First-principles data

formula  symmetry  case  method  remark  result  lab value
AlAuZr  F4̄3m  -  DFT (PBEsol)  -  hole eff. mass (directional harmonic avg.) 0.247 m₀; G_VRH 57.54 GPa; Hill Young's modulus EH 150.2 GPa; C11 191.3 GPa; C12 96.91 GPa  -
NbWV4  F-43m  -  OFR2  -  cell volume per atom 14 Å3/atom  -
AlNaS₂  P3̄m1  -  PET-MAD-S 1.6 (machine-learned potential)  -  cell volume per atom 18 Å3/atom  -
Cr₃Si  Fm3̄m  -  r2SCAN-L  doubtful  net magnetization 0.5 μB/atom  -
ScTlF₆  R3̄  +2.4% uniaxial deformation along [0001]  WC  -  calculated lowest direct band-gap energy E_dir 4.206 eV  -
Pt₈CuCo  Cmmm  -  hybrid DFT (HSE06)  -  average DOS within approximately ±0.2 eV of the Fermi level 0.523 states/eV per atom; spin polarization around the Fermi energy -31.89 %; maximum spin magnetic moment on a single atom 2.485 μB  -
Nb₅TaS₆  P3̄1m  under biaxial strain of +2% in the (0001) plane  DFT (PBEsol)  -  lowest ω_opt(Γ) (< 0 if imaginary) 98.44 cm⁻¹  -
AlPd₃  I4/mcm  -  EAM (force field)  doubtful  G_VRH 43.31 GPa; Hill Young's modulus EH 118.7 GPa; C11 188.7 GPa; C12 135.0 GPa; C44 59.72 GPa; Hill-averaged Poisson ratio 0.371  -
Bi₃InTl₃Ba₄As  Cm  -  DFT (PBEsol)  -  cell volume per atom 37 Å3/atom  -
CsCl-type RhMn  -  -  DFT (LDA)  -  average DOS within approximately ±0.2 eV of the Fermi level 0.767 states/eV per atom; Fermi-surface average of vF 4.378 10⁵ m/s; spin polarization around the Fermi energy 66.63 %; maximum spin magnetic moment on a single atom 3.161 μB  RhMn (tetragonal CuAu (L1_0) type, P4/mmm): ordered moment 2.3 μB (for Mn, 77 K, neutron diffraction)
V3Cr2W7  Immm  +3.6% biaxial strain in the (100) plane, other dimensions held  DFT (PBEsol)  -  average DOS within approximately ±0.4 eV of the Fermi level 0.571 states/eV per atom; strain energy 67.93 meV/atom; ⟨σ∥⟩ (tension positive) 19.50 GPa  -
Nb5MoC3N3  P3m1  -  hybrid DFT (HSE06)  -  cell volume per atom 11 Å3/atom  -
RuNiSrGe₂  I4̄m2  ε_biax = +3% in the (001) plane, all other strains zero  DFT (PBEsol)  -  lowest ω_opt(Γ) (< 0 if imaginary) 116.3 cm⁻¹  -
WSrBa₂O₆  Fm3̄m  -  PET-OMAD-S (machine-learned potential)  -  cell volume per atom 16 Å3/atom  -
CrMgBa₂O₆  Fm3̄m  -  DFT (LDA)  -  electron effective mass 0.97 m₀  -
Cd₆PtPdSr₂  Amm2  -  DFT (r2SCAN)  -  heat of formation -0.4 eV/atom  -